At the r²SCAN level, Ba3O5Si [I4/mcm, No. 140] shows an orientationally averaged clamped-ion permittivity of 3.60, a ⟨ε_static⟩ of 22.1, a mean polar optical phonon energy of 46 meV and a ⟨ħω_ph⟩ of 38 meV.

At the r²SCAN level, ordered CuIn0.5Ga0.5Se2 [I-4, No. 82] shows an orientationally averaged clamped-ion permittivity of 10.59.